Crystal	Symmetry	System	Theory	Remark	Result
amorphous multicomponent oxide with In, Ga and Zn cations in a mole ratio of 2:1:3	-	Zn atom (neighbours O at 1.88, 1.91, 1.94 and 2.12 Å; nearest metal Ga at 2.88 Å; 2.39 Å from the defect) at interstitial H (charge +1; as a hydroxyl; nearest metals Zn at 2.4 Å, Zn at 2.4 Å, In at 2.7 Å, In at 2.8 Å and In at 2.8 Å)	HSE06 ΔSCF on r2SCAN geometries	not checked against measurements; a learned potential made the glass; without the cell's charged background, about 0.2 eV higher per unit of positive charge	core-level Zn 2p binding-energy shift (relative to its element's mean in the defect-free film) 0.11 eV
bare NiAl(110) surface	-	O atom (bonded to N, and to Al of the surface) of intact adsorbed NO, surface coverage 1.08 nm⁻²	PBEsol ΔSCF on r2SCAN+rVV10 geometries	not checked against measurements	core-level O 1s binding-energy shift (relative to O bonded to 2 H in gaseous H2O, after adding the adsorbate-free surface's work function) -4.27 eV
a rearranged form of amorphous InGaZnO4 with OH, after replacing 1.7 OH per nm² by F	-	1.16 nm² cell	r2SCAN+rVV10	one patch of a glass that a learned potential made	mean Bader charge before the modification (surface In bonded to 1 F of the added atoms) 1.98 e; mean Bader charge after the modification (surface In bonded to 1 F of the added atoms) 2.02 e; mean length of the intact back bonds to O before the modification (surface In bonded to 1 F of the added atoms) 2.209 Å; mean length of the intact back bonds to O after the modification (surface In bonded to 1 F of the added atoms) 2.214 Å
fluorinated monoclinic HfO2(-111), with 18.3 F per nm²	-	ligand transfer F* + HI → I* + HF, which hands I to a top Hf atom (originally bonded to 5 F and 3 O), 1.31 nm² cell	transition-state theory on r2SCAN+rVV10	this method missed its lab check on barriers; a lower path may exist; the starting site has a lower form; the surface is metastable, as it has a lower form	log10 of the rate of crossing the barrier in s⁻¹ (from the gas at 1 Torr, per free site, 150 °C) -6.2; log10 of the rate of crossing the barrier in s⁻¹ (from the gas at 1 Torr, per free site, 250 °C) -4.5; log10 of the rate of crossing the barrier in s⁻¹ (from the gas at 1 Torr, per free site, 350 °C) -3.4; log10 of the rate constant of crossing the barrier in s⁻¹ (from the adsorbed state, 150 °C) -0.4; log10 of the rate constant of crossing the barrier in s⁻¹ (from the adsorbed state, 250 °C) 2.0; log10 of the rate constant of crossing the barrier in s⁻¹ (from the adsorbed state, 350 °C) 3.6
3-atom Ru cluster on the Rh(111) surface	-	putative global minimum, unreacted with the surface	RPBE	the same calculation in r2SCAN+rVV10 missed its lab check; its magnetic state differs between methods	binding energy per atom against isolated adatoms (positive if bound) 0.60 eV; energy to detach one atom as an isolated adatom 1.08 eV; energy per atom relative to the bulk metal 1.39 eV; binding energy per atom against free atoms (positive if bound) 4.58 eV
H-terminated Ge(100)-(2×1) (one H per dimer atom)	-	etch step (*Ge)2(*GeH)GeH + NH3(g) → (*Ge)2GeH(NH2) + *GeH2 (NH3 breaking the Ge-Ge dimer bond), 1.28 nm² slab model	transition-state theory on rev-vdW-DF2//r2SCAN+rVV10	r2SCAN+rVV10 missed its lab check on barriers	log10 of the rate of crossing the barrier in s⁻¹ (from the gas at 1 Torr, per free site, 25 °C) -9.5; log10 of the rate of crossing the barrier in s⁻¹ (from the gas at 1 Torr, per free site, 250 °C) -3.9; log10 of the rate of crossing the barrier in s⁻¹ (from the gas at 1 Torr, per free site, 600 °C) -0.9; log10 of the rate constant of crossing the barrier in s⁻¹ (from the adsorbed state, 25 °C) -3.5; log10 of the rate constant of crossing the barrier in s⁻¹ (from the adsorbed state, 250 °C) 3.0
a-Al2O3 (7.2 OH/nm²)	-	reaction O-[C3H9Si]* + Ru(EtCp)2 → O-Ru(EtCp)* + [C3H9Si]EtCp (Ru(EtCp)2 = bis(ethylcyclopentadienyl)ruthenium) at a full inhibitor layer of (dimethylamino)trimethylsilane (bound by SiMe3(NMe2) + H* → SiC3H9* + C2H7N; 2.7 per nm²), slab cell with a surface area of 1.11 nm²	HSE06-D3(BJ)//r2SCAN+rVV10	not checked against measurements; one patch of a glass that a learned potential made; the slab has a lower form	reaction energy (from the separated reactants to the adsorbed products) 3.50 eV; reaction energy (from the separated reactants to the separated products) 3.91 eV
gaseous AsH(NEtMe)	-	name: (ethylmethylamido)hydridoarsenic	ωB97M-V//ωB97X-D3(BJ)	not checked against measurements	adiabatic ionization energy 6.66 eV
alpha-quartz SiO2	P3221	Y on Si's site, charge 0, spin 1/2, about C1 symmetry, nucleus: Si with 4 O at 1.60 to 1.67 Å, 1.67 Å from the atom with the most spin	r2SCAN on HSE06 geometries	the isotropic part lacks core polarization	isotropic ²⁹Si hyperfine coupling a 39.4 MHz; axial ²⁹Si hyperfine coupling b (A∥ = a + 2b) -0.76 MHz
Si	-	Zn_Si-F_i associate, charge 0, spin 1/2, about Cs symmetry, nucleus: Si with 1 Zn at 2.32 Å and 3 Si at 2.32 to 2.35 Å, 4.12 Å from the atom with the most spin, mean of 2 alike	PBEsol on HSE06 geometries	the isotropic part lacks core polarization	isotropic ²⁹Si hyperfine coupling a -7.18 MHz; axial ²⁹Si hyperfine coupling b (A∥ = a + 2b) -4.76 MHz
monoclinic ZrO2	-	V_O-V_O associate, charge -1, spin 1/2, on the O site with 4 Zr at a mean 2.21 Å and the O site with 4 Zr at a mean 2.21 Å, about Ci symmetry, nucleus: Zr with 6 O at 2.05 to 2.26 Å, 3.46 Å from the atom with the most spin, mean of 2 alike	PBEsol on HSE06 geometries	not checked against measurements	quadrupole coupling eQVzz/h of ⁹¹Zr -36.7 MHz
clean C54-TiSi2(001) slab	-	N atom (bonded to N, and to Si and Ti of the surface) of intact adsorbed N2O, surface coverage 0.64 nm⁻²	r2SCAN ΔSCF on r2SCAN+rVV10 geometries	its lab check passed, but had no case like this; the thin slab distorts; the surface is metastable, as it has a lower form; at best metastable, as a reacted form is lower	core-level N 1s binding energy (from the Fermi level, calibrated to one measured line) 397.38 eV
hydroxylated β-Ga2O3(010), with 5.8 terminal OH and 5.8 bridging OH per nm²	-	reaction O-H* + ZnMe2 → O-ZnMe* + CH4 (first ligand exchange), 1.37 nm² cell	rev-vdW-DF2//r2SCAN+rVV10	r2SCAN+rVV10 missed its lab check on barriers	activation barrier (from the adsorbed state) 0.39 eV; transition-state energy (relative to the separated reactants) -0.14 eV; reverse barrier (from the adsorbed products) 1.66 eV; overall barrier (largest rise from any state to a later one, desorption included) 0.39 eV
ordinary In–O bond in the vicinity of the interface of amorphous Al2O3 on amorphous In3GaZn2O8	-	3.3 Å into the amorphous In3GaZn2O8 from interface 2, total charge 0, reaction: In-O + H2O → In-OH + H-O	RPBE + transition-state theory with a kT/h prefactor	one path at one site in one model; an end point may not be fully relaxed; not checked against measurements	log10 of the zero-point-corrected forward rate per second (at 125 °C) 10.2; log10 of the zero-point-corrected forward rate per second (at 400 °C) 11.5; log10 of the zero-point-corrected reverse rate per second (at 125 °C) 8.3; log10 of the zero-point-corrected reverse rate per second (at 400 °C) 10.4
the reaction CH3C(O)CC(CH)O* + O* → CH2C(O)CC(CH)O* + OH* on Ir(211)	-	-	rev-vdW-DF2	this method missed its lab check	activation barrier from the separately adsorbed reactants 1.26 eV
amorphous NbSi2	-	melt-quenched	PBEsol	a learned potential made the glass	density of states at the Fermi level 0.46 states/(eV atom); energy above the P6222 crystal 0.394 eV/atom